First-principles data

Sc$_{2}$Zn$_{2}$Si (space group C2/m); PBEsol; average DOS within approximately ±0.4 eV of the Fermi level 0.639 states/eV per atom
potarite (PdHg) (space group P4/mmm), Au substituting for Pd, 25% Au; WC; average DOS within approximately ±0.4 eV of the Fermi level 0.346 states/eV per atom